Computed values

- gas-phase ligand exchange Ti(N(CH3)2)2Cl2 + AlH3 → TiH(N(CH3)2)2Cl + AlH2Cl: CCSD(T)//ωB97X-D3(BJ) (remark: not checked against measurements) reaction enthalpy at 298 K 32.4 kJ/mol
- gas-phase abstraction TaH3Cp2 + F → TaH2Cp2 + HF: PBE0-D3(BJ)//ωB97X-D3(BJ) (remark: the same calculation in ωB97M-V missed its lab check on transition metals' reaction enthalpies; strong spin-orbit coupling is left out) reaction enthalpy at 298 K -293.6 kJ/mol
- exchange reaction W(CH3)3F3(g) + Al(CH3)3(g) → W(CH3)4F2(g) + Al(CH3)2F(g): CCSD(T)//ωB97X-D3(BJ) (remark: not checked against measurements) reaction enthalpy at 298 K -56.3 kJ/mol
- vapor-phase conversion of SiH2(CH3)(N(CH3)2) to SiH(CH3)2(N(CH3)2) through ligand exchange with Al(CH3)3 (coproduct AlH(CH3)2): CCSD(T)//ωB97X-D3(BJ) (remark: not checked against measurements) reaction enthalpy at 298 K -3.1 kJ/mol
- exchange reaction B(CH2CH3)2(CH3)(g) + Zn(C2H5)2(g) → B(CH2CH3)3(g) + Zn(C2H5)(CH3)(g): CCSD(T)//ωB97X-D3(BJ) (remark: not checked against measurements) reaction enthalpy at 298 K -10.4 kJ/mol
- protolytic elimination of HI from SiH2I2 + CH3CH2OH to form SiH2IOCH2CH3 in the gas phase: PW6B95-D3(BJ)//ωB97X-D3(BJ) reaction enthalpy at 298 K -25.7 kJ/mol
- gas-phase oxidative addition RhCp + HBr → RhHCpBr: PBE0-D3(BJ)//ωB97X-D3(BJ) (remark: the same calculation in ωB97M-V missed its lab check on transition metals' reaction enthalpies) reaction enthalpy at 298 K -209.0 kJ/mol
- the gas-phase ligand exchange SiH2I2 + Si(CH3)3(N(CH3)2) → SiH2IN(CH3)2 + SiI(CH3)3: PBE0-D3(BJ)//ωB97X-D3(BJ) (remark: not checked against measurements) reaction enthalpy at 298 K -36.3 kJ/mol
- formation of W(OH)(SH)F4 from WOF4 and H2S via gas-phase addition: CCSD(T)//ωB97X-D3(BJ) (remark: not checked against measurements) reaction enthalpy at 298 K 48.8 kJ/mol
- gas-phase ligand exchange Rh(acac)(cod) + AlI3 → Rh(cod)I + Al(acac)I2, acac: acetylacetonate, cod: 1,5-cyclooctadiene: PBE0-D3(BJ)//ωB97X-D3(BJ) (remark: not checked against measurements) reaction enthalpy at 298 K -114.5 kJ/mol
- gas-phase oxidative addition Ru(C2H5)Cp(CO) + HF → RuH(C2H5)CpF(CO): PBE0-D3(BJ)//ωB97X-D3(BJ) (remark: the same calculation in ωB97M-V missed its lab check on transition metals' reaction enthalpies; a species has a lower, rearranged form; the path may end in a higher isomer of the product) reaction enthalpy at 298 K 36.8 kJ/mol
- protolytic elimination of CH3OH from Hf(CH3O)2(OH)2 + H2O to form Hf(CH3O)(OH)3 in the gas phase: CCSD(T)//ωB97X-D3(BJ) (remark: the same calculation in ωB97M-V missed its lab check on transition metals' reaction enthalpies) reaction enthalpy at 298 K 10.7 kJ/mol
- the gas-phase ligand exchange RhH(CO)4 + In(CH3)3 → Rh(CH3)(CO)4 + InH(CH3)2: r2SCAN-D4//ωB97X-D3(BJ) (remark: not checked against measurements) reaction enthalpy at 298 K 46.6 kJ/mol
- the gas-phase ligand exchange Ni(CH2CHCH2)Cp + Al(N(CH3)2)3 → Ni(N(CH3)2)Cp + Al(CH2CHCH2)(N(CH3)2)2: r2SCAN-D4//ωB97X-D3(BJ) (remark: not checked against measurements) reaction enthalpy at 298 K 142.1 kJ/mol
- formation of W(GeH3O)(OH)Cl2 from WO2Cl2 and GeH4 via gas-phase addition: CCSD(T)//ωB97X-D3(BJ) (remark: not checked against measurements; strong spin-orbit coupling is left out) reaction enthalpy at 298 K 105.3 kJ/mol
- protolytic elimination of HCl from WO2(CH3O)Cl + CH3OH to form WO2(CH3O)2 in the gas phase: PBE0-D3(BJ)//ωB97X-D3(BJ) (remark: the same calculation in ωB97M-V missed its lab check on transition metals' reaction enthalpies) reaction enthalpy at 298 K 13.5 kJ/mol
- gas-phase silylation SiH(N(CH3)2)3 + Si2H6 → CH3N(CH3)SiH(SiH3)N(CH3)CH3 + SiH3N(CH3)2: ωB97M-V//ωB97X-D3(BJ) (remark: not checked against measurements) reaction enthalpy at 298 K 36.2 kJ/mol, Gibbs energy of reaction at 100 °C and 1 bar 22.6 kJ/mol, Gibbs energy of reaction at 200 °C and 1 bar 19.2 kJ/mol, Gibbs energy of reaction at 300 °C and 1 bar 15.7 kJ/mol, Gibbs energy of reaction at 400 °C and 1 bar 12.4 kJ/mol
- the gas-phase protolysis RuF5 + H2O2 → Ru(OOH)F4 + HF: r2SCAN-D4//ωB97X-D3(BJ) (remark: the same calculation in ωB97M-V missed its lab check on transition metals' reaction enthalpies) reaction enthalpy at 298 K -69.3 kJ/mol
- the gas-phase protolysis Rh(hfac)(CO)2 + HN(CH3)2 → Rh(N(CH3)2)(CO)2 + Hhfac, Hhfac: hexafluoroacetylacetone (enol), hfac: hexafluoroacetylacetonate: r2SCAN-D4//ωB97X-D3(BJ) (remark: the same calculation in ωB97M-V missed its lab check on transition metals' reaction enthalpies) reaction enthalpy at 298 K 135.5 kJ/mol
- the gas-phase ligand exchange Rh(C2H4)2(acac) + SiH3N(CH3)2 → Rh(N(CH3)2)(C2H4)2 + SiH3OC(CH3)(CHC(CH3)(O)), acac: acetylacetonate: PW6B95-D3(BJ)//ωB97X-D3(BJ) (remark: not checked against measurements) reaction enthalpy at 298 K 150.0 kJ/mol
- gas-phase ligand exchange AlHCl2 + AlH3 → AlH2Cl + AlH2Cl: PW6B95-D3(BJ)//ωB97X-D3(BJ) (remark: not checked against measurements) reaction enthalpy at 298 K -6.5 kJ/mol
- the gas-phase abstraction MoH2(EtCp)2 + H → MoH(EtCp)2 + H2: r2SCAN-D4//ωB97X-D3(BJ) (remark: the same calculation in ωB97M-V missed its lab check on transition metals' reaction enthalpies) reaction enthalpy at 298 K -149.3 kJ/mol
- Al(CH2)(CH3)2 + CHF3 abstraction channel of the gas-phase Al(CH3)3 + CF3 reaction: r2SCAN-D4//ωB97X-D3(BJ) reaction enthalpy at 298 K -26.4 kJ/mol
- exchange reaction MoHCl3(g) + BH3(g) → MoH2Cl2(g) + BH2Cl(g): PBE0-D3(BJ)//ωB97X-D3(BJ) (remark: not checked against measurements) reaction enthalpy at 298 K 41.2 kJ/mol